Relaxed structures from a DFT study of Mo on Al's site in InAl3P4 (P-43m)

They can include metastable forms and reference structures, such as a clean host or a free molecule. Learned potentials proposed many of the starting structures, and made any amorphous part.

A periodic cell (Al17In6MoP24, charge +3), relaxed in r2SCAN with forces of up to 0.10 eV/Å left:
48
Lattice="-5.5794 -5.5794 5.5794 -5.5794 5.5794 5.5794 -5.5794 0 -11.1589" pbc="T T T"
P -6.997 1.502 -7.07
Al -8.327 -2.722 -5.628
In -11.11 0.032 -5.618
In -5.486 -0.035 -5.544
Al -8.411 2.858 -5.531
P -9.753 -4.071 -4.08
P -12.605 -1.479 -4.087
P -7.029 -1.446 -4.134
P -9.701 1.456 -4.125
Mo -11.164 -2.769 -2.785
Al -8.315 0.049 -2.836
Al -2.79 -0.02 -2.791
Al -11.16 2.795 -2.791
Al -5.578 2.786 -2.767
P -7.021 -4.114 -1.469
P -9.717 -1.478 -1.489
P -4.115 -1.461 -1.46
P -12.621 1.46 -1.455
P -9.695 4.098 -1.46
P -7.027 1.448 -1.446
Al -8.315 -2.84 0.041
In -11.209 0.037 0.038
In -5.573 -0.019 -0.011
In -0.094 -0.036 -0.041
Al -8.35 2.775 0.012
P -7.032 -1.448 1.448
P -9.68 1.434 1.447
P -9.699 -4.106 1.469
P -12.613 -1.452 1.471
P -4.138 1.461 1.468
P -7.04 4.121 1.458
Al -2.827 -0.038 2.722
Al -5.585 -2.793 2.766
Al -8.37 -0.027 2.79
Al -11.13 2.785 2.779
Al -5.61 2.781 2.798
Al -13.912 -0.036 2.859
P -7.044 -4.107 4.11
P -9.707 -1.451 4.128
P -4.128 -1.458 4.112
P -7.06 1.432 4.135
P -4.137 4.13 4.133
Al -8.426 -2.841 5.538
In -11.167 -0.017 5.583
Al -8.39 2.773 5.571
P -9.717 1.447 7.027
P -7.044 4.101 7.038
Al -8.428 0.048 8.416

A periodic cell (Al17In6MoP24, charge +1, atomic moments summing to 1.7 μB), relaxed in r2SCAN with forces of up to 0.11 eV/Å left:
48
Lattice="-5.5794 -5.5794 5.5794 -5.5794 5.5794 5.5794 -5.5794 0 -11.1589" pbc="T T T"
P -7.05 1.451 -7.026
Al -8.348 -2.76 -5.6
In -5.537 -0.013 -5.573
Al -8.395 2.818 -5.556
P -9.697 -4.124 -4.125
P -7.026 -1.446 -4.133
P -9.708 1.456 -4.121
Mo -11.164 -2.784 -2.786
Al -8.34 0.027 -2.816
Al -2.79 -0.006 -2.79
Al -11.162 2.795 -2.79
Al -5.575 2.788 -2.785
P -7.018 -4.129 -1.453
P -9.686 -1.451 -1.455
P -4.12 -1.462 -1.461
P -12.616 1.458 -1.456
P -7.032 1.458 -1.455
P -9.695 4.114 -1.462
Al -8.338 -2.817 0.019
In -11.178 0.014 0.014
In -5.583 -0.014 -0.014
In -0.042 -0.011 -0.009
Al -8.363 2.786 0.003
P -9.698 -4.119 1.459
P -12.612 -1.457 1.458
P -7.036 -1.451 1.455
P -1.466 -1.462 1.46
P -9.695 1.448 1.452
P -4.146 1.449 1.453
P -7.038 4.121 1.459
Al -5.587 -2.793 2.784
Al -13.926 -0.013 2.818
Al -8.37 -0.009 2.789
Al -2.815 -0.013 2.762
Al -11.15 2.787 2.784
Al -5.592 2.786 2.796
P -7.043 -4.12 4.122
P -9.702 -1.455 4.123
P -4.128 -1.459 4.121
P -7.047 1.447 4.13
P -4.136 4.131 4.133
Al -8.401 -2.82 5.563
In -11.155 -0.014 5.586
In -5.562 0.013 5.562
Al -8.377 2.785 5.579
P -7.054 -1.448 7.033
P -9.71 1.456 7.034
Al -8.401 0.026 8.395

A periodic cell (Al17In6MoP24, charge -1), relaxed in r2SCAN:
48
Lattice="-5.5794 -5.5794 5.5794 -5.5794 5.5794 5.5794 -5.5794 0 -11.1589" pbc="T T T"
Al -8.369 -0.013 -8.363
P -9.7 -1.466 -7.033
P -7.035 1.451 -7.044
Al -8.352 -2.806 -5.591
In -5.595 -0.011 -5.595
Al -8.371 2.771 -5.585
P -9.689 -4.124 -4.125
P -12.611 -1.476 -4.12
P -7.029 -1.469 -4.121
P -9.704 1.448 -4.127
Mo -11.154 -2.801 -2.796
Al -8.362 0 -2.793
Al -2.781 -0.001 -2.797
Al -11.154 2.781 -2.798
P -7.023 -4.139 -1.453
P -9.689 -1.479 -1.477
P -4.115 -1.464 -1.463
P -12.6 1.444 -1.467
P -7.021 1.459 -1.466
P -9.696 4.116 -1.466
Al -8.359 -2.793 -0.004
In -16.705 -0.007 -0.001
In -11.129 -0.02 -0.02
In -5.579 -0.012 -0.011
Al -8.365 2.788 -0.012
P -9.693 -4.139 1.441
P -12.604 -1.466 1.437
P -4.122 1.437 1.438
P -7.026 4.118 1.447
P -7.027 -1.463 1.458
P -9.697 1.46 1.453
Al -11.147 -2.797 2.766
Al -5.575 -2.798 2.796
Al -13.935 -0.013 2.769
Al -8.361 0 2.779
Al -11.158 2.781 2.789
Al -5.568 2.778 2.775
P -7.03 -4.137 4.122
P -9.691 -1.465 4.103
P -7.029 1.457 4.111
P -4.118 4.108 4.104
Al -8.364 -2.794 5.57
In -11.143 -0.013 5.568
In -5.592 -0.017 5.582
Al -8.358 2.787 5.579
P -9.703 1.456 7.028
P -7.028 4.121 7.028
Al -8.362 -0.004 8.355

A periodic cell (Al17In6MoP24, charge -1, atomic moments summing to 1.4 μB), relaxed in r2SCAN:
48
Lattice="-5.5794 -5.5794 5.5794 -5.5794 5.5794 5.5794 -5.5794 0 -11.1589" pbc="T T T"
P -9.714 -1.477 -7.006
P -7.1 1.463 -7.039
Al -8.333 -2.802 -5.577
In -5.59 0.024 -5.618
Al -8.407 2.776 -5.58
In -11.148 -5.555 -5.541
In -11.184 -0.035 -5.543
P -9.644 -4.113 -4.115
P -7.007 -1.45 -4.134
P -9.714 1.441 -4.109
Mo -11.163 -2.805 -2.787
Al -8.338 0.003 -2.791
Al -2.79 0.007 -2.789
Al -11.162 2.786 -2.79
P -7.006 -4.131 -1.453
P -9.643 -1.477 -1.482
P -4.121 -1.453 -1.457
P -12.608 1.441 -1.469
P -7.025 1.482 -1.463
P -9.692 4.133 -1.473
Al -8.343 -2.791 -0.005
In -11.131 -0.036 -0.042
In -5.598 -0.003 -0.012
Al -8.376 2.802 -0.008
P -9.691 -4.124 1.44
P -12.606 -1.472 1.424
P -9.704 1.455 1.445
P -7.035 -1.45 1.47
P -1.47 -1.443 1.472
P -4.157 1.448 1.454
P -7.038 4.129 1.456
Al -11.152 -2.786 2.764
Al -5.593 -2.788 2.814
Al -13.908 -0.004 2.77
Al -8.37 0.013 2.79
Al -2.835 -0.004 2.811
Al -11.15 2.791 2.781
Al -5.593 2.791 2.8
P -7.051 -4.123 4.144
P -9.705 -1.454 4.108
P -7.038 1.454 4.137
P -4.153 4.128 4.133
Al -8.399 -2.79 5.588
In -11.142 -0.003 5.585
Al -8.366 2.801 5.59
P -9.719 1.48 7.042
P -7.095 -1.474 7.059
Al -8.403 0.002 8.369

A periodic cell (Al17In6MoP24, charge -3), relaxed in r2SCAN:
48
Lattice="-5.5794 -5.5794 5.5794 -5.5794 5.5794 5.5794 -5.5794 0 -11.1589" pbc="T T T"
P -7.057 -1.419 -9.67
Al -8.417 0.023 -8.313
P -9.708 -1.469 -6.978
P -7.098 1.496 -7.05
In -5.631 0.042 -5.62
Al -8.424 2.766 -5.601
In -11.125 -5.528 -5.516
Al -8.337 -2.811 -5.542
In -11.216 -0.051 -5.504
P -9.66 -4.075 -4.081
P -12.664 -1.506 -4.059
P -7.01 -1.452 -4.104
P -9.722 1.441 -4.099
Mo -11.173 -2.808 -2.775
Al -5.571 -2.777 -2.78
Al -8.368 -0.013 -2.769
Al -2.8 0.032 -2.782
Al -11.171 2.785 -2.782
P -9.668 -1.506 -1.503
P -12.616 1.443 -1.461
P -7.042 1.492 -1.455
P -9.704 4.157 -1.468
P -7.013 -4.119 -1.447
P -4.125 -1.435 -1.442
In -11.115 -0.051 -0.059
Al -8.351 -2.764 -0.013
In -5.607 0.017 0.005
Al -8.389 2.826 -0.007
P -9.701 -4.109 1.439
P -12.629 -1.465 1.413
P -7.041 -1.437 1.489
P -9.712 1.479 1.455
P -4.165 1.462 1.465
P -7.049 4.15 1.461
Al -11.17 -2.769 2.764
Al -5.593 -2.774 2.837
Al -13.921 0.017 2.756
Al -8.376 0.042 2.799
Al -5.604 2.8 2.801
P -9.716 -1.439 4.105
P -7.039 1.477 4.144
P -4.171 4.129 4.127
P -7.061 -4.111 4.16
Al -8.402 -2.764 5.612
In -11.147 0.017 5.588
Al -8.364 2.819 5.609
P -9.718 1.491 7.055
Al -8.386 -0.011 8.368

A periodic cell (Al17In6MoP24, charge -3, atomic moments summing to 0.8 μB), relaxed in r2SCAN:
48
Lattice="-5.5794 -5.5794 5.5794 -5.5794 5.5794 5.5794 -5.5794 0 -11.1589" pbc="T T T"
P -7.029 -1.427 -9.693
Al -8.379 0.024 -8.341
P -9.686 -1.468 -7.021
P -7.081 1.486 -7.019
In -11.107 -5.545 -5.559
Al -8.334 -2.827 -5.586
In -5.627 0.034 -5.599
Al -8.402 2.753 -5.573
P -9.664 -4.078 -4.133
P -7.029 -1.473 -4.112
P -9.729 1.425 -4.111
Mo -11.165 -2.829 -2.785
Al -5.584 -2.79 -2.779
Al -8.393 -0.034 -2.771
Al -2.793 0.01 -2.788
Al -11.162 2.769 -2.79
P -9.69 -1.525 -1.469
P -12.59 1.422 -1.47
P -7.049 1.474 -1.465
P -9.713 4.147 -1.464
P -7.026 -4.126 -1.436
P -4.126 -1.446 -1.447
Al -8.368 -2.772 0.009
In -11.108 -0.051 -0.029
In -5.605 0.008 -0.003
Al -8.389 2.813 -0.013
P -12.635 -1.461 1.437
P -4.139 1.456 1.436
P -7.037 4.137 1.45
P -9.703 -4.125 1.456
P -7.028 -1.447 1.49
P -9.706 1.48 1.462
Al -11.175 -2.779 2.761
Al -5.572 -2.78 2.816
Al -13.948 0.027 2.761
Al -8.369 0.028 2.793
Al -5.58 2.793 2.782
P -7.04 -4.127 4.126
P -9.714 -1.451 4.091
P -7.034 1.48 4.124
P -4.13 4.106 4.112
Al -8.371 -2.771 5.57
In -5.621 -0.055 5.602
In -11.138 0.007 5.576
Al -8.352 2.816 5.596
P -7.045 -1.519 7.043
P -9.697 1.473 7.041
Al -8.348 -0.034 8.345

A periodic cell (Al17In6MoP24, charge -2, atomic moments summing to 0.5 μB), relaxed in r2SCAN:
48
Lattice="-5.5794 -5.5794 5.5794 -5.5794 5.5794 5.5794 -5.5794 0 -11.1589" pbc="T T T"
P -7.034 -1.445 -9.697
Al -8.387 -0.003 -8.343
P -7.072 1.466 -7.052
P -9.696 -1.479 -7.013
Al -8.329 -2.819 -5.576
In -5.607 0.011 -5.622
Al -8.394 2.757 -5.599
In -11.185 -0.047 -5.545
P -9.654 -4.107 -4.119
P -12.629 -1.501 -4.095
P -7.008 -1.466 -4.123
P -9.706 1.434 -4.115
Mo -11.154 -2.826 -2.796
Al -8.358 -0.02 -2.784
Al -2.781 0.008 -2.798
Al -11.155 2.773 -2.798
P -7.007 -4.14 -1.457
P -9.671 -1.505 -1.501
P -4.111 -1.459 -1.462
P -12.598 1.432 -1.477
P -7.023 1.471 -1.471
P -9.69 4.129 -1.48
In -11.112 -0.049 -0.054
Al -8.347 -2.783 -0.021
In -16.691 0.015 0.026
In -5.588 -0.007 -0.014
Al -8.373 2.798 -0.02
P -9.686 -4.134 1.429
P -12.608 -1.476 1.415
P -4.14 1.439 1.443
P -9.697 1.459 1.447
P -7.03 4.123 1.444
P -7.026 -1.461 1.466
Al -13.917 -0.004 2.748
Al -11.149 -2.792 2.751
Al -5.578 -2.795 2.811
Al -8.361 0.01 2.782
Al -11.147 2.782 2.784
Al -5.577 2.781 2.781
P -7.04 -4.133 4.135
P -9.696 -1.465 4.095
P -7.026 1.457 4.119
P -4.136 4.111 4.107
Al -8.374 -2.784 5.587
In -11.133 -0.007 5.571
Al -8.35 2.796 5.585
P -9.703 1.469 7.034
Al -8.366 -0.019 8.347

A periodic cell (Al17In6MoP24, charge -2, atomic moments summing to 1.9 μB), relaxed in r2SCAN:
48
Lattice="-5.5794 -5.5794 5.5794 -5.5794 5.5794 5.5794 -5.5794 0 -11.1589" pbc="T T T"
P -7.02 -1.434 -9.705
Al -8.364 0.026 -8.357
P -9.667 -1.473 -7.035
P -7.079 1.483 -7.007
Al -8.32 -2.836 -5.607
In -5.617 0.019 -5.601
Al -8.403 2.745 -5.568
P -9.649 -4.085 -4.157
P -7.02 -1.489 -4.126
P -9.725 1.41 -4.109
Mo -11.157 -2.794 -2.795
Al -8.37 -0.048 -2.783
Al -2.783 -0.001 -2.796
Al -11.155 2.768 -2.798
P -4.117 -1.455 -1.453
P -12.577 1.406 -1.483
P -7.041 1.461 -1.472
P -9.704 4.139 -1.473
P -7.017 -4.131 -1.439
P -9.633 -1.521 -1.429
Al -8.338 -2.787 0.031
In -11.107 -0.066 -0.024
In -16.677 0.022 0.005
In -5.595 -0.002 -0.011
Al -8.379 2.805 -0.02
P -12.634 -1.468 1.434
P -4.13 1.45 1.424
P -7.028 4.129 1.44
P -9.697 -4.136 1.452
P -7.005 -1.452 1.494
P -9.698 1.472 1.452
Al -11.176 -2.79 2.751
Al -5.551 -2.792 2.812
Al -13.941 0.028 2.76
Al -8.36 0.022 2.782
Al -11.154 2.783 2.794
Al -5.574 2.783 2.772
P -7.027 -4.137 4.114
P -9.718 -1.455 4.067
P -7.024 1.468 4.117
P -4.123 4.091 4.106
Al -8.386 -2.789 5.531
In -5.603 -0.065 5.583
In -11.129 -0.004 5.569
Al -8.345 2.803 5.587
P -7.085 -1.517 6.982
P -9.687 1.459 7.034
Al -8.351 -0.048 8.342

A periodic cell (Al17In6MoP24, atomic moments summing to 0.8 μB), relaxed in r2SCAN with forces of up to 0.10 eV/Å left:
48
Lattice="-5.5794 -5.5794 5.5794 -5.5794 5.5794 5.5794 -5.5794 0 -11.1589" pbc="T T T"
P -7.052 1.448 -7.037
Al -8.351 -2.788 -5.597
In -11.156 -0.012 -5.576
In -5.558 -0.002 -5.593
Al -8.381 2.791 -5.569
P -9.686 -4.124 -4.122
P -7.025 -1.45 -4.14
P -9.708 1.451 -4.124
Mo -11.162 -2.79 -2.788
Al -8.345 0.017 -2.804
Al -2.788 -0.008 -2.792
Al -11.158 2.789 -2.795
P -7.02 -4.133 -1.457
P -9.675 -1.464 -1.472
P -4.121 -1.468 -1.465
P -12.607 1.451 -1.464
P -7.021 1.46 -1.461
P -9.691 4.117 -1.468
Al -8.348 -2.801 0.004
In -11.157 -0.013 -0.016
In -5.58 -0.013 -0.013
In -0.013 -0.001 0.004
Al -8.364 2.785 -0.007
P -9.691 -4.129 1.448
P -12.601 -1.466 1.445
P -9.696 1.444 1.443
P -7.032 -1.456 1.455
P -1.462 -1.459 1.457
P -4.138 1.444 1.451
P -7.033 4.116 1.456
Al -11.146 -2.796 2.78
Al -5.59 -2.797 2.791
Al -13.924 -0.014 2.785
Al -8.368 -0.007 2.786
Al -2.811 -0.016 2.787
Al -11.155 2.782 2.775
Al -5.583 2.781 2.796
P -7.043 -4.129 4.125
P -9.701 -1.459 4.116
P -4.133 -1.47 4.127
P -7.042 1.444 4.13
P -4.132 4.124 4.13
Al -8.388 -2.804 5.569
In -11.155 -0.012 5.578
Al -8.372 2.784 5.581
P -7.058 -1.462 7.04
P -9.714 1.457 7.034
Al -8.389 0.013 8.375

A periodic cell (Al17In6MoP24, atomic moments summing to 2.3 μB), relaxed in r2SCAN:
48
Lattice="-5.5794 -5.5794 5.5794 -5.5794 5.5794 5.5794 -5.5794 0 -11.1589" pbc="T T T"
P -7.053 -1.442 -9.683
P -9.716 -1.477 -7.003
P -7.135 1.458 -7.029
Al -8.311 -2.783 -5.592
In -5.561 0.034 -5.627
Al -8.431 2.795 -5.564
In -11.176 -5.544 -5.536
In -11.18 -0.033 -5.544
P -9.612 -4.117 -4.124
P -6.992 -1.433 -4.15
P -9.722 1.439 -4.106
Mo -11.164 -2.803 -2.786
Al -8.319 0.018 -2.813
Al -2.79 0 -2.789
Al -11.163 2.793 -2.789
P -6.993 -4.13 -1.459
P -9.61 -1.466 -1.477
P -4.118 -1.459 -1.459
P -12.602 1.44 -1.47
P -7.021 1.475 -1.464
P -9.686 4.133 -1.479
Al -8.314 -2.803 0.004
In -11.138 -0.033 -0.039
In -5.595 -0.012 -0.015
Al -8.368 2.797 -0.009
P -9.684 -4.119 1.438
P -12.604 -1.474 1.423
P -9.694 1.442 1.434
P -7.028 -1.452 1.471
P -4.17 1.448 1.46
P -7.041 4.125 1.458
Al -11.148 -2.791 2.766
Al -5.595 -2.792 2.813
Al -13.888 -0.013 2.787
Al -8.37 0.002 2.79
Al -2.853 -0.014 2.794
Al -11.137 2.789 2.77
Al -5.605 2.789 2.81
P -7.058 -4.118 4.143
P -9.711 -1.455 4.107
P -7.047 1.442 4.148
P -4.168 4.143 4.148
Al -8.428 -2.804 5.577
In -11.144 -0.012 5.588
Al -8.372 2.796 5.591
P -9.722 1.474 7.044
P -7.13 -1.463 7.053
Al -8.423 0.018 8.391

A periodic cell (Al17In6MoP24, charge +2, atomic moments summing to 0.9 μB), relaxed in r2SCAN with forces of up to 0.12 eV/Å left:
48
Lattice="-5.5794 -5.5794 5.5794 -5.5794 5.5794 5.5794 -5.5794 0 -11.1589" pbc="T T T"
P -7.053 1.486 -7.07
Al -8.338 -2.743 -5.624
In -11.123 0.003 -5.597
In -5.505 -0.012 -5.575
Al -8.397 2.832 -5.543
P -9.686 -4.088 -4.093
P -12.645 -1.485 -4.09
P -7.024 -1.439 -4.149
P -9.708 1.454 -4.127
Mo -11.158 -2.783 -2.79
Al -8.322 0.044 -2.834
Al -2.785 -0.021 -2.796
Al -11.16 2.791 -2.793
Al -5.57 2.784 -2.781
P -7.013 -4.126 -1.466
P -9.667 -1.484 -1.497
P -4.111 -1.472 -1.469
P -7.021 1.45 -1.457
P -12.613 1.455 -1.458
P -9.694 4.104 -1.467
P -15.29 -1.443 -1.438
Al -8.32 -2.834 0.027
In -11.189 0.007 0.008
In -5.572 -0.025 -0.021
In -0.069 -0.015 -0.018
Al -8.353 2.775 -0.003
P -7.031 -1.452 1.446
P -9.68 1.428 1.437
P -9.693 -4.119 1.461
P -12.607 -1.459 1.46
P -4.143 1.45 1.459
P -7.037 4.108 1.458
Al -2.82 -0.03 2.74
Al -5.59 -2.797 2.77
Al -13.915 -0.028 2.833
Al -8.37 -0.029 2.788
Al -11.137 2.78 2.767
Al -5.597 2.778 2.806
P -7.043 -4.118 4.113
P -9.706 -1.459 4.125
P -4.131 -1.465 4.109
P -7.054 1.424 4.137
Al -8.415 -2.835 5.548
In -11.161 -0.021 5.586
Al -8.381 2.771 5.574
P -9.715 1.449 7.029
P -7.042 4.106 7.036
Al -8.413 0.04 8.403

A periodic cell (Al35In12MoP48, charge +1, atomic moments summing to 1.6 μB), relaxed in r2SCAN:
96
Lattice="5.5794 11.1589 5.5794 5.5794 5.5794 -11.1589 -5.5794 11.1589 -5.5794" pbc="T T T"
Al 2.812 16.719 -13.92
P 4.114 12.612 -12.616
P 1.452 15.278 -12.612
Al 2.793 13.949 -11.151
In 0.023 16.736 -11.141
Al 2.813 19.508 -11.136
P 4.131 9.695 -9.692
P 1.456 12.614 -9.701
P -1.46 15.288 -9.71
P 4.126 15.289 -9.707
P 1.46 18.202 -9.691
P 4.129 20.867 -9.705
Mo 5.585 8.355 -8.362
Al 0.003 13.959 -8.368
Al 5.582 13.962 -8.369
Al 2.796 16.736 -8.364
Al 5.581 19.526 -8.368
Al 2.79 22.309 -8.366
Al 5.579 25.099 -8.37
Al 2.774 11.177 -8.343
P 4.106 7.038 -7.036
P 1.446 9.711 -7.033
P 7.038 9.702 -7.038
P -1.462 12.621 -7.042
P 4.119 12.631 -7.042
P 1.455 15.289 -7.033
P 7.036 15.288 -7.031
P 4.115 18.207 -7.037
P 1.454 20.865 -7.031
P 7.033 20.864 -7.028
P 4.114 23.781 -7.041
Al -2.79 8.371 -5.575
Al 2.767 8.401 -5.558
In 0 11.178 -5.575
In 5.554 11.184 -5.568
Al 8.365 13.947 -5.585
Al -2.767 13.985 -5.601
Al 2.789 13.96 -5.575
In 5.572 16.746 -5.588
In 11.132 16.738 -5.595
In 0.008 16.758 -5.583
Al 2.786 19.533 -5.575
Al 8.351 19.507 -5.593
In 5.571 22.325 -5.582
P 1.453 7.037 -4.127
P -1.452 9.709 -4.127
P 4.129 9.706 -4.121
P -4.107 12.62 -4.121
P 1.465 12.62 -4.122
P 7.044 12.613 -4.122
P -1.442 15.29 -4.127
P 4.128 15.29 -4.127
P 9.706 15.279 -4.126
P 1.461 18.199 -4.114
P 7.028 18.2 -4.12
P 4.124 20.868 -4.125
Al 2.792 5.586 -2.794
Al 0.003 8.375 -2.785
Al 5.58 8.374 -2.779
Al 2.79 11.161 -2.786
Al 5.574 13.949 -2.795
Al 0.012 13.953 -2.79
Al 2.79 16.735 -2.788
Al 8.346 16.717 -2.817
Al -2.768 16.756 -2.815
Al 0.001 19.533 -2.792
Al 5.569 19.534 -2.788
Al 2.787 22.317 -2.793
P 1.451 4.13 -1.461
P 4.116 7.042 -1.46
P 1.456 9.708 -1.454
P -1.452 12.624 -1.46
P 4.122 12.62 -1.461
P 1.456 15.285 -1.452
P 7.03 15.285 -1.457
P -1.457 18.198 -1.457
P 4.115 18.203 -1.46
P 1.455 20.87 -1.446
In 0.027 5.606 -0.01
Al 2.795 8.379 0
In 0.008 11.167 0.005
In 5.579 11.167 -0.001
Al 8.364 13.949 -0.003
Al 2.793 13.951 -0.002
In 0.006 16.744 -0.001
In 5.569 16.746 -0.007
P 1.462 7.048 1.463
P 4.128 9.71 1.456
P 1.462 12.624 1.458
P 7.039 12.619 1.458
P 4.125 15.287 1.452
P 1.463 18.198 1.461
Al 2.785 11.156 2.784
Al 5.58 13.954 2.778
Al 2.787 16.728 2.789
P 4.118 12.627 4.11

A periodic cell (Al35In12MoP48, charge -1), relaxed in r2SCAN:
96
Lattice="5.5794 11.1589 5.5794 5.5794 5.5794 -11.1589 -5.5794 11.1589 -5.5794" pbc="T T T"
P 1.454 18.21 -15.26
Al 0.001 13.959 -13.948
Al 2.79 22.308 -13.94
P 1.456 15.286 -12.611
Al 2.791 8.373 -11.158
In 0.005 11.166 -11.162
In 5.561 11.151 -11.155
Al 2.786 13.949 -11.164
In -0.023 16.748 -11.169
Al 2.788 19.536 -11.156
In 5.577 22.328 -11.158
P 4.125 9.686 -9.694
P 1.456 12.62 -9.702
P -1.461 15.277 -9.694
P 4.128 15.28 -9.706
P 1.459 18.19 -9.702
P 7.038 18.189 -9.697
P 4.13 20.865 -9.699
P 7.039 23.776 -9.697
Al 2.794 5.571 -8.352
Al 0.007 8.365 -8.371
Mo 5.578 8.374 -8.367
Al 2.789 11.15 -8.379
Al -0.002 13.945 -8.373
Al 5.58 13.938 -8.37
Al 2.786 16.732 -8.374
Al 5.58 19.529 -8.369
Al 2.79 22.317 -8.368
P 4.127 7.048 -7.052
P 1.456 9.699 -7.035
P 7.035 9.686 -7.044
P -1.449 12.61 -7.045
P 4.119 12.612 -7.038
P 1.455 15.278 -7.036
P 7.032 15.279 -7.033
P 4.12 18.192 -7.042
P 9.7 18.19 -7.036
P 1.452 20.861 -7.034
P 7.031 20.86 -7.039
P 4.12 23.779 -7.038
Al 2.788 2.789 -5.573
In 0.001 5.588 -5.574
Al -2.787 8.368 -5.579
Al 2.791 8.352 -5.581
In -5.554 11.17 -5.567
In 0.007 11.156 -5.585
In 5.599 11.151 -5.587
Al -2.791 13.932 -5.579
Al 2.793 13.941 -5.584
Al 8.373 13.951 -5.572
In -0.005 16.735 -5.584
In 5.583 16.743 -5.574
Al 2.791 19.525 -5.582
P 1.455 7.033 -4.109
P -1.448 9.701 -4.13
P 4.124 9.701 -4.129
P 1.462 12.613 -4.121
P 7.038 12.623 -4.112
P -1.452 15.281 -4.128
P 4.123 15.279 -4.125
P 9.705 15.286 -4.127
P 1.459 18.191 -4.126
P 7.04 18.189 -4.119
P 4.13 20.858 -4.132
Al 0 2.786 -2.78
Al 2.782 5.567 -2.783
Al -0.003 8.366 -2.791
Al 5.579 8.366 -2.798
Al 2.791 11.145 -2.794
Al -2.793 11.155 -2.804
Al -0.003 13.944 -2.792
Al 5.578 13.947 -2.785
Al 2.789 16.732 -2.79
Al 0.006 19.526 -2.791
Al 2.797 22.309 -2.792
P -1.463 7.042 -1.465
P 4.119 7.036 -1.463
P 1.452 9.701 -1.453
P -1.462 12.617 -1.461
P 4.113 12.616 -1.461
P 1.451 15.281 -1.452
P -1.457 18.204 -1.462
P 4.12 18.195 -1.462
P 1.462 20.853 -1.465
P 1.454 4.12 -1.45
P 7.024 15.275 -1.446
Al 2.784 8.361 0.001
In -0.005 11.166 -0.005
In 5.577 11.164 -0.001
Al 2.788 13.946 0.005
P 1.459 7.031 1.456
P 4.127 9.698 1.45
P 7.037 12.611 1.462
P 4.127 15.279 1.455
Al 2.796 11.151 2.795
Al 2.791 16.733 2.791

A periodic cell (Al35In12MoP48, atomic moments summing to 2.3 μB), relaxed in r2SCAN:
96
Lattice="5.5794 11.1589 5.5794 5.5794 5.5794 -11.1589 -5.5794 11.1589 -5.5794" pbc="T T T"
Al -0.006 13.959 -13.946
P 4.115 12.602 -12.603
P 1.45 15.298 -12.612
In -0.011 11.174 -11.163
Al 2.784 13.954 -11.161
In -0.022 16.782 -11.192
In 5.588 5.625 -11.122
In 5.567 11.137 -11.128
Al 2.841 19.517 -11.143
P 4.031 9.688 -9.703
P 1.441 12.635 -9.707
P -1.462 15.302 -9.721
P 4.134 15.281 -9.714
P 1.459 18.199 -9.716
P 4.141 20.87 -9.693
P 7.036 23.783 -9.69
Mo 5.582 8.392 -8.374
Al -2.794 11.164 -8.37
Al 2.744 11.168 -8.367
Al 5.582 13.94 -8.375
Al -0.007 13.97 -8.384
Al 2.789 16.733 -8.386
Al 8.373 16.731 -8.361
Al 5.578 19.526 -8.37
Al 2.787 22.314 -8.372
Al 8.361 22.311 -8.365
P 4.04 7.054 -7.07
P -1.456 12.627 -7.053
P 4.118 12.605 -7.053
P 4.106 18.2 -7.051
P 1.423 9.71 -7.036
P 7.132 9.686 -7.039
P 1.46 15.284 -7.045
P 7.029 15.279 -7.035
P 9.693 18.202 -7.025
P 1.448 20.865 -7.039
P 7.011 20.867 -7.042
P 4.107 23.787 -7.043
Al -2.795 8.372 -5.572
Al 2.748 8.378 -5.577
In 5.592 11.133 -5.621
In -0.015 11.172 -5.576
Al 2.791 13.94 -5.592
Al -2.754 13.966 -5.585
Al 8.37 13.953 -5.579
In 5.556 16.736 -5.595
In 0.021 16.756 -5.59
Al 2.786 19.535 -5.583
Al 8.316 19.517 -5.592
P 4.127 9.697 -4.15
P 1.448 7.025 -4.114
P -1.443 9.688 -4.121
P -4.038 12.629 -4.094
P 1.467 12.61 -4.128
P 7.033 12.603 -4.137
P -1.418 15.292 -4.132
P 4.116 15.275 -4.134
P 9.699 15.297 -4.123
P 1.465 18.206 -4.116
P 6.999 18.19 -4.129
P 4.117 20.872 -4.131
Al -0.005 2.791 -2.781
Al 2.785 5.574 -2.785
Al 0.001 8.352 -2.779
Al 5.58 8.371 -2.803
Al -2.747 11.143 -2.771
Al 2.793 11.14 -2.801
Al 0.022 13.948 -2.793
Al 5.567 13.933 -2.801
Al -2.74 16.747 -2.798
Al 2.788 16.732 -2.792
Al 8.319 16.723 -2.804
Al 0.015 19.547 -2.78
Al 5.558 19.53 -2.792
P 4.125 7.038 -1.468
P 1.463 9.689 -1.455
P -1.425 12.616 -1.456
P 4.108 12.61 -1.468
P 7.009 15.266 -1.458
P -1.442 18.217 -1.455
P 4.106 18.199 -1.459
P 1.451 4.123 -1.441
P 1.458 15.287 -1.448
P 1.455 20.888 -1.434
Al 2.797 8.361 0.002
In 0.024 11.158 0.003
In 5.573 11.165 -0.005
Al 2.792 13.947 0.003
Al 8.358 13.952 0.001
In 0.004 16.75 0.003
In 5.567 16.742 -0.004
P 1.467 7.023 1.461
P 4.129 9.703 1.457
P 1.468 12.617 1.467
P 7.027 12.618 1.46
P 4.122 15.284 1.46
